Within LDA, the neutral point defect V_O (next to 2 Nb, 4 O and 2 Y) in YNbO4 (space group No. 4) (supercell size: 24 atoms) is found to have a mean outward shift of the defect site's first shell of neighbours of -0.053 Å and a largest shift of a host atom of 0.202 Å.

The neutral point defect V_Sn in SnPbSi6 (space group No. 160) (supercell size: 32 atoms) was studied in PBE, where its mean outward shift of the defect site's first shell of neighbours equals -0.473 Å and its largest shift of a host atom equals 1.331 Å.

Within PBE+D3(BJ), a neutral Se-on-S antisite in TaMoSSe3 (space group P3m1) (24-atom cell) is found to have a mean outward shift of the defect site's first shell of neighbours of 0.029 Å and a largest shift of a host atom of 0.029 Å.

A neutral Sn-on-Zn antisite in CdZnSn2O6 (space group R3) (40-atom cell) was studied in PBEsol, where its mean outward shift of the defect site's first shell of neighbours equals 0.029 Å and its largest shift of a host atom equals 0.164 Å.

The neutral point defect Au_Pt in Ba2PtAuAs2 (space group No. 187) (supercell size: 24 atoms) was studied in PBEsol, where its mean outward shift of the defect site's first shell of neighbours equals 0.081 Å and its largest shift of a host atom equals 0.081 Å.

Within PBE+D3(BJ), the neutral point defect Se_S (site 3 of 3) in Nb2W2S3Se5 (space group No. 156) (supercell size: 36 atoms) is found to have a mean outward shift of the defect site's first shell of neighbours of 0.043 Å and a largest shift of a host atom of 0.050 Å.

Within PBEsol, the neutral point defect V_O (site 5 of 6) in Mg5ZnO6 (space group No. 8) (supercell size: 36 atoms) is found to have a mean outward shift of the defect site's first shell of neighbours of -0.009 Å and a largest shift of a host atom of 0.235 Å.

Within PBEsol, the neutral point defect V_Al (next to 6 Al, 2 Ni and 4 W) in W2NiAl5 (space group No. 123) (supercell size: 32 atoms) is found to have a mean outward shift of the defect site's first shell of neighbours of -0.057 Å and a largest shift of a host atom of 0.136 Å.

Within PBEsol, a neutral Cd vacancy in CdZnSSe (space group P3m1) (36-atom cell) is found to have a mean outward shift of the defect site's first shell of neighbours of -0.202 Å and a largest shift of a host atom of 0.210 Å.

Within PBE, the neutral point defect V_Mg in MgO (space group No. 166) ((111)-oriented, in-plane biaxial strain of -2.4%, supercell size 32 atoms) is found to have a mean outward shift of the defect site's first shell of neighbours of 0.089 Å and a largest shift of a host atom of 0.089 Å.

The neutral point defect V_Sb in Sb2Te3 (space group No. 166) (supercell size: 35 atoms) was studied in PBE+D3(BJ), where its mean outward shift of the defect site's first shell of neighbours equals -0.073 Å and its largest shift of a host atom equals 0.148 Å.

The neutral point defect V_N (next to 1 Hf, 3 Ti and 2 Zr) in HfZrTi4N6 (space group No. 12) (supercell size: 24 atoms) was studied in r2SCAN, where its mean outward shift of the defect site's first shell of neighbours equals 0.044 Å and its largest shift of a host atom equals 0.083 Å.

Within PBEsol, the neutral point defect V_Zr in Cr3Si-type Zr3Hg (supercell size: 32 atoms) is found to have a mean outward shift of the defect site's first shell of neighbours of -0.028 Å and a largest shift of a host atom of 0.222 Å.

A neutral Ni-on-Se antisite in NiSe2 (space group Pa-3) (24-atom cell) was studied in PBEsol, where its mean outward shift of the defect site's first shell of neighbours equals -0.002 Å and its largest shift of a host atom equals 0.265 Å.

Within PBE+D3(BJ), the neutral point defect V_S in InGaSSe (space group No. 187) (supercell size: 32 atoms) is found to have a mean outward shift of the defect site's first shell of neighbours of -0.242 Å and a largest shift of a host atom of 0.243 Å.

The neutral point defect V_Ga in Ga3PO7 (space group No. 160) (supercell size: 33 atoms) was studied in LDA, where its mean outward shift of the defect site's first shell of neighbours equals 0.057 Å and its largest shift of a host atom equals 0.318 Å.

Within PBEsol, the neutral point defect V_Bi in Bi2O2S (space group No. 164) (supercell size: 30 atoms) is found to have a mean outward shift of the defect site's first shell of neighbours of 0.319 Å and a largest shift of a host atom of 0.410 Å.

The neutral point defect V_K (next to 6 Cl) in K3Cl2Br (space group No. 187) (supercell size: 24 atoms) was studied in PBE, where its mean outward shift of the defect site's first shell of neighbours equals 0.190 Å and its largest shift of a host atom equals 0.459 Å.

Within r2SCAN+rVV10, the neutral point defect V_S (site 1 of 4) in 6R-TaS2 (supercell size: 24 atoms) is found to have a mean outward shift of the defect site's first shell of neighbours of 0.291 Å and a largest shift of a host atom of 0.325 Å.

Within PBEsol, the neutral point defect V_P (site 4 of 4) in Al6P4AsSb (space group No. 8) (supercell size: 36 atoms) is found to have a mean outward shift of the defect site's first shell of neighbours of -0.107 Å and a largest shift of a host atom of 0.605 Å.

Within PBE, the neutral point defect V_Cu (site 1 of 2) in enargite-type Cu3PS4 (supercell size: 32 atoms) is found to have a mean outward shift of the defect site's first shell of neighbours of -0.060 Å and a largest shift of a host atom of 0.119 Å.

The neutral point defect V_Si (site 1 of 3) in Sn2Ge3Si3 (space group No. 156) (supercell size: 32 atoms) was studied in PBEsol, where its mean outward shift of the defect site's first shell of neighbours equals -0.504 Å and its largest shift of a host atom equals 1.510 Å.

Within PBE, a neutral K vacancy in KBBF (KBe2BO3F2) (space group R32) (36-atom cell) is found to have a mean outward shift of the defect site's first shell of neighbours of 0.178 Å and a largest shift of a host atom of 0.191 Å.

A neutral N vacancy (site 2 of 2) in β-Si3N4 (space group P63/m) (28-atom cell) was studied in r2SCAN, where its mean outward shift of the defect site's first shell of neighbours equals -0.078 Å and its largest shift of a host atom equals 0.081 Å.

A neutral Ga-on-Sc antisite (site 2 of 4) in GaSc2N3 (space group P3m1) (36-atom cell) was studied in PBE, where its mean outward shift of the defect site's first shell of neighbours equals -0.096 Å and its largest shift of a host atom equals 0.099 Å.

The neutral point defect V_Ta in TaNbCo4 (space group No. 216) (supercell size: 24 atoms) was studied in PBEsol, where its mean outward shift of the defect site's first shell of neighbours equals -0.051 Å and its largest shift of a host atom equals 0.314 Å.

The neutral point defect V_Sn (site 1 of 3) in Sn3GeO8 (space group No. 47) (supercell size: 24 atoms) was studied in PBEsol, where its mean outward shift of the defect site's first shell of neighbours equals 0.032 Å and its largest shift of a host atom equals 0.054 Å.

The neutral point defect Ga_Al in In2GaAlN4 (space group No. 121) (supercell size: 32 atoms) was studied in PBE, where its mean outward shift of the defect site's first shell of neighbours equals 0.055 Å and its largest shift of a host atom equals 0.055 Å.

The neutral point defect V_Hf (site 1 of 3) in Hf3ZrO8 (space group No. 1) (supercell size: 24 atoms) was studied in PBE, where its mean outward shift of the defect site's first shell of neighbours equals 0.260 Å and its largest shift of a host atom equals 0.864 Å.

Within PBEsol, a neutral Ti-on-Zr antisite in ZrTiCSe (space group R3m) (28-atom cell) is found to have a mean outward shift of the defect site's first shell of neighbours of -0.050 Å and a largest shift of a host atom of 0.075 Å.

Within PBE, the neutral point defect Al_In in Cu2InAlO4 (space group No. 164) (supercell size: 32 atoms) is found to have a mean outward shift of the defect site's first shell of neighbours of -0.190 Å and a largest shift of a host atom of 0.191 Å.

A neutral Si vacancy in hexagonal Ta5Si3 (space group P63/mcm) (32-atom cell) was studied in r2SCAN, where its mean outward shift of the defect site's first shell of neighbours equals 0.001 Å and its largest shift of a host atom equals 0.282 Å.